{"formula": "ilmenite-type O3SnZn", "case": "Fe_Zn defect, 1 in 8", "xc": "DFT (PBEsol)", "remark": "doubtful", "substitution energy [eV]": 1.35}
{"formula": "CoGe2In3Sc3", "sg": "No. 157", "case": "Pb_Ge defect, 1 in 6", "xc": "r2SCAN+SOC", "density of states within about 0.4 eV of the Fermi level [states/eV per atom]": 0.433}
{"formula": "CaHSbZn", "sg": "No. 166", "case": "Te_Sb defect, 1 in 8", "xc": "r2SCAN+SOC", "substitution energy [eV]": 0.22}
{"formula": "AlHf2Nb", "sg": "No. 123", "case": "V_Al^0 defect, 32-atom cell", "xc": "DFT (r2SCAN)", "mean outward shift of the defect site's first shell of neighbours [Å]": 0.036, "largest shift of a host atom [Å]": 0.166}
{"formula": "Sc2MnNi3", "sg": "P63/mmc", "xc": "DFT (PBEsol)", "net moment [μB per atom]": 0.47}
{"formula": "IrLa2Pt3Si4", "sg": "No. 115", "case": "Pd_Pt defect (4-fold site), 1 in 12", "xc": "DFT (r2SCAN)", "substitution energy [eV]": 0.41}
{"formula": "MoSSe2TeW", "sg": "No. 156", "case": "Se_Te^0 defect (site 1 of 2), 48-atom cell", "xc": "MS0", "calculated gap between filled and empty levels [eV]": 0.000}
{"formula": "(100) Au2CaSi2 surface", "sg": "No. 139", "case": "12.9 Å film", "xc": "PBEsol+D3(BJ)", "density of states within about 0.2 eV of the Fermi level [states/eV per atom]": 0.380}